DFT results

C14H10Cl2N2 in P21/c; r2SCAN+rVV10 shifted to the HSE06 gap; direct absorption onset at α = 1 μm⁻¹: 3.14 eV; computed excess of the optical onset over the energy gap: 0.22 eV; direct absorption onset at α = 10 μm⁻¹: 3.17 eV; direct-transition absorption coefficient α(589 nm): 0.00 per μm; limiting efficiency of a 0.5-micrometre-thick solar cell based on the direct absorption spectrum: 2.9 %
PbMgSnBr6 in P42nm; r2SCAN+rVV10; number of 4p electrons per bromine atom in filled states: 5.5; centre of gravity of the occupied Br 4p states with respect to the top of the valence band: -2.21 eV
Hf2FeB2 in Cmmm; r2SCAN; number of 5d electrons per hafnium atom in filled states: 3.0; centre of gravity of the occupied Hf 5d states with respect to the Fermi energy: -2.68 eV; number of 3d electrons per iron atom in filled states: 6.8; centre of gravity of the occupied Fe 3d states with respect to the Fermi energy: -1.70 eV; number of 2p electrons per boron atom in filled states: 2.6; centre of gravity of the occupied B 2p states with respect to the Fermi energy: -3.73 eV
ZrNbSn in I4/mmm; r2SCAN; ε_2^inter(0.5 eV): 46; ε_2^inter(0.75 eV): 42; ε_2^inter(1 eV): 30; ε_2^inter(1.25 eV): 26; ε_2^inter(1.5 eV): 26; ε_2^inter(2 eV): 22
K4TiO4 in P-1; r2SCAN; hole effective mass m_h* at 14° from [010]: 7.7 m0; m_h at 15° to the (100) plane normal: 12 m0; m_h* (15° from c): 24 m0
Cs2Zn2CrTe4 in C2/m; r2SCAN+rVV10; m_e* along b: 0.67 m0; electron effective mass along an axis tilted 29 degrees from [101]: 13 m0; electron effective mass along an axis tilted 10 degrees from [10−1]: 34 m0
LuIrH3 in Cmcm; r2SCAN; 450 nm reflectance: 35 %; 550 nm reflectance: 47 %; 633 nm reflectance: 50 %; 650 nm reflectance: 50 %
C10H16Br6In2P2 in Pm; r2SCAN+rVV10; heat of formation: -0.31 eV per atom